Within HSE06, the (10-10) surface plane of Y3PBi2 [P-3m1] (slab thickness = 14.6 Å) is found to have a calculated bandgap energy of 0.00 eV.
Within PBE0, Th2NBiO [I-4m2] is found to have a calculated bandgap energy of 1.48 eV.
The (010) surface plane of TiMo3 [Cmmm] (slab thickness = 4.5 Å) was studied in LDA, where its calculated bandgap energy equals 0.00 eV.
NbRu5 [Cmmm] was studied in vdW-DF3-opt1, where its calculated bandgap energy equals 0.00 eV.